Compound & Symmetry & Case & Method & Remark & Result \\
\hline
PbAgAsS4 & I-4, no. 82 & - & PBEsol & - & average electron effective mass 3.39 m_0 \\
Hf2CrIr & P4/mmm, no. 123 & - & r2SCAN & - & polycrystalline longitudinal sound velocity 4.274 km/s; polycrystalline transverse sound velocity 2.184 km/s; Debye temperature (elastic) 283.2 K \\
Ni6CoSi7 & P4/mmm, no. 123 & cell parameters taken from Ru6CoSi7 & PBEsol & - & mean distance to the closest neighbouring atom 2.491 angstrom; average distance from the Ni site to its first coordination shell 2.585 angstrom \\
ordered Ta0.5Nb0.5C & P-6m2, no. 187 & - & PET-OMAD-S (machine-learned potential) & without LO-TO splitting & ω_max(Γ) 737 cm-1 \\
In6Ag2Ga & P-3m1 & - & AM05 & doubtful: it includes the strain energy of another functional's geometry & formation enthalpy 0.05 eV atom⁻¹ \\
MnFePt2Ni2 & P2, no. 3 & - & TM & - & magnetic moment 0.00 μB/atom \\
ordered InP0.4Sb0.6 & Immm, no. 71 & - & PBEsol & - & density of states N(E) averaged over approximately EF ± 0.2 eV 0.515 states/eV per atom \\
Ge3Si4C3 & R3m, no. 160 & under 6 GPa pressure & PET-OMat-S (machine-learned potential) & - & V/N 14.4 Å³ per atom \\
Hf2MnPt9 & I4/mmm, no. 139 & - & PBEsol & not the ground state & V/N 15.4 Å³ per atom \\
BaCuSi & P63/mmc, no. 194 & - & rMS-RPBEl & - & V/N 25.5 Å³ per atom \\
ordered Hf0.5Ti0.5SeTe & P3m1, no. 156 & under 1.5 GPa pressure & r²SCAN+rVV10 & - & V/N 25.4 Å³ per atom \\
Co6BSiGe & P-6, no. 174 & spin-paired calculation & WC & - & density of states N(E) averaged over approximately EF ± 0.2 eV 1.574 states/eV per atom \\
LiIn7 & Fm-3m, no. 225 & - & HSE06 & doubtful: it includes the strain energy of another functional's geometry & formation enthalpy -0.06 eV atom⁻¹ \\
MgLaNi2Ga2 & P-3m1 & - & SevenNet-l3i5 (machine-learned potential) & - & frequency of the lowest Γ-point optical mode (negative values denote imaginary frequencies) 82.39 cm-1 \\
L12 TiPt3 & Pm-3m, no. 221 & [001] axis strained uniaxially by -1% & TPSS & - & calculated Eg 0.00 eV \\
Pd2B & I4/mcm, no. 140 & - & BLYP & - & density of states N(E) averaged over approximately EF ± 0.4 eV 0.403 states/eV per atom \\